Simulation summary

1. bixbyite indium sesquioxide in #206, C_O-Zr_In complex: DFT-HSE06 (remark: C_O–Zr_In(+2) has rearranged away from the named sites) binding energy (positive if they attract) (C_O(+2) + Zr_In(+1) + e⁻ → C_O–Zr_In(+2)) -0.48 eV
2. NbCuO3 in #12, Nb_Cu center, site 4g at 0 0.15 0: r2SCAN with HSE06 band edges (remark: further charges may be stable) unpaired electrons (charge +4) 0.00, unpaired electrons (charge +3) 1, unpaired electrons (charge +2) 2
3. IrAl0.733Y0.267 in #221, randomly mixed alloy: DFT-r2SCAN volume 15.2 Å³/atom
4. Mg2TiO4 in P4122, Mg vacancy, site 4a at 0 0.25 0: r2SCAN with HSE06 band edges transition level above valence band (+3/+2) 0.61 eV, transition level below conduction band (+3/+2) 4.62 eV, transition level above valence band (+2/+1) 1.06 eV, transition level below conduction band (+2/+1) 4.17 eV, transition level above valence band (-1/-2) 1.86 eV, transition level below conduction band (-1/-2) 3.37 eV
5. GaCe3(110) surface in #221, top layer a half-occupied layer of Ce, then CeGa: DFT-r2SCAN moment within spheres of topmost atoms (Ce) 0.85 μB
6. Cu2SiS3 in #36, Si_i center: DFT-HSE06 zero phonon line (electron capture at charge 0) 1.32 eV, relaxation energy (electron capture at charge 0) 0.42 eV, mean phonon energy (electron capture at charge 0) 34 meV, lower bound on the Huang Rhys factor (electron capture at charge 0) 12.6, classical barrier to nonradiative capture (electron capture at charge 0) 0.47 eV, emission peak if radiative (electron capture at charge 0) 0.89 eV
7. Fe3N2(001) surface in #57, top layer Fe, then N and, on the other side, top layer FeN, then Fe: DFT-r2SCAN mean tensile surface stress averaged over directions -0.9 N/m
8. caesium dinitramide (CsN3O4) in #29, (100) slab, top layer O, then Cs and N, from the bulk band edges: DFT-HSE06 electron affinity 2.76 eV
9. ZrGe0.9Si0.1O4 in #88, randomly mixed alloy: DFT-r2SCAN formation energy -2.85 eV/atom
10. Co2FeB in #62, neutral V_Co center, Co-rich: DFT-r2SCAN unrelaxed formation energy 1.88 eV, change of net moment -1.7 μB
11. AlGaSb2 in #160, V_Ga center, in the growth that favours it most: r2SCAN+rVV10 with HSE06 band edges formation energy with Fermi level at valence band top (charge 0) 2.55 eV, formation energy with Fermi level at valence band top (charge -1) 2.58 eV, formation energy with Fermi level at valence band top (charge -2) 3.06 eV, formation energy with Fermi level at valence band top (charge -3) 3.78 eV
12. hafnium dioxide (HfO2) in #29, F_O-V_Hf complex: PBE0 (remark: F_O–v_Hf can rearrange into a lower defect) transition level above valence band (-1/-3) 2.11 eV
13. NaUO3 in Pnma, (100) surface, ending in 2 O over NaO, from the bulk band edges: DFT-HSE06 ionization potential 5.86 eV
14. Ga2ZnSiAs4 in #121, P_Si center: DFT-HSE06 transition level above valence band (+1/0) 1.40 eV, transition level below conduction band (+1/0) 0.28 eV, transition level above valence band (0/-1) 1.48 eV, transition level below conduction band (0/-1) 0.20 eV
15. Y2CoIn8 in P4/mmm, neutral Y vacancy, Y-rich: DFT-r2SCAN formation energy 2.24 eV
16. Hf3Y4O12(001) surface in #2, top layer 2 O, then Hf, from the bulk band edges: DFT-HSE06 electron affinity 1.69 eV
17. magnesium ditantalate (MgTa2O6) in #136, W_Ta center: r2SCAN with HSE06 band edges unpaired electrons (charge +1) 0.00, unpaired electrons (charge 0) 1, unpaired electrons (charge -1) 0.00, unpaired electrons (charge -2) 1
18. Sc6SiS5(10-1) surface in #12, top layer Sc6SiS5, then Sc6SiS5: DFT-r2SCAN tensile surface stress averaged over directions 1.7 N/m
19. Ca3SiO in #62, La_Ca center, site 4c at -0.0 0.25 0.04, in the growth that favours it most: r2SCAN with HSE06 band edges (remark: further charges may be stable) formation energy with Fermi level at valence band top (charge +1) 0.14 eV, formation energy with Fermi level at valence band top (charge 0) 0.75 eV
20. (In0.75Dy0.25)2O3 in #206, randomly mixed alloy: DFT-r2SCAN mean nearest neighbour distances (In–O) 2.20 Å, mean nearest neighbour distances (Dy–O) 2.26 Å
21. SrGa2B2O7 in Cmcm, (111) surface, ending in half a plane of O over GaB, O, half a plane of O and O, from the bulk band edges: DFT-r2SCAN ionization potential 8.12 eV
22. NiLaSb(100) surface in #216, top layer a half-occupied layer of Ni, then LaSb: DFT-r2SCAN filled surface states above valence top 0.25 eV, empty surface states below conduction bottom 0.14 eV, tensile surface stress averaged over directions -0.3 N/m
23. roterbärite (PdCuBiSe3), Sn_Bi center: r2SCAN with HSE06 band edges transition level above valence band (0/-1) 0.01 eV, transition level below conduction band (0/-1) 0.99 eV
24. diamond-cubic carbon in #227, B diffusing interstitially, q=+1: DFT-r2SCAN migration barrier (in all three dimensions) 0.80 eV